dissociation of adsorbed Mo(CH₃C(CH₂)(CH₃)N)((CH₃)₃CN) into Mo((CH₃)₃CN)* and CH₃C(CH₂)(CH₃)N* on Mo(111); optB88-vdW//rev-vdW-DF2 (remark: this method puts whole depositions too far uphill); reaction energy for separately adsorbed reactants and products 0.71 eV
the reaction Ru(dmpd)2* + H* → Ru(dmpd)* + Hdmpd* on Ru(10-11), Hdmpd: 2,4-dimethyl-1,3-pentadiene, dmpd: 2,4-dimethylpentadienyl; RPBE//rev-vdW-DF2 (remark: this method puts whole depositions too far uphill); reaction energy for separately adsorbed reactants and products -2.97 eV